Simulation summary

## Ba$_2$MgCrO$_6$ in P4/mmm
CHGNet 0.3.0 (machine-learned potential) results
lowest optical phonon frequency at Γ (imaginary shown as negative): -252.8 cm⁻¹

## Y$_4$Se$_3$ in R-3m
PET-OMAD-S (machine-learned potential) results
G$_{VRH}$: 32.82 GPa
Hill-averaged Young's modulus: 85.22 GPa
c$_{11}$: 112.4 GPa
c$_{12}$: 29.95 GPa
c$_{13}$: 61.75 GPa
c$_{33}$: 108.9 GPa

## BaCa$_2$F$_6$ in P-3m1, P-3m1-type order, 33% pairs of dissimilar atoms
DFT (PBEsol) results
volume per atom: 15.3 Å3/atom

## Fe$_4$Co$_3$Ni in Cmmm, +1.5% shear deformation between [100] and [010]
EAM (force field) results
E$_{strained}$ − E$_{unstrained}$: 0.982 meV per atom
shear stress τ: 1.839 GPa